PBEsol on r2SCAN+rVV10 geometries run on freestanding (110)-oriented tetragonal HfO2 (P42/nmc) thin film with a thickness of 2 cation layers, orientation given for a 3.6 × 3.6 × 5.2 Å bulk cell, uncapped, in-plane lattice optimized within the film's symmetry, areas referred to the as-cut film (remark: not checked against measurements; the film left that phase as it relaxed, and what it became depends on the search) finished: surface excess energy per unit area relative to the parent crystal, averaged over both sides = 2.213 J/m^2, ΔE_tot w.r.t. the bulk P21/c phase = 1930.3 meV per cation, size of the vacuum-level shift from one face to the other = 0.00 eV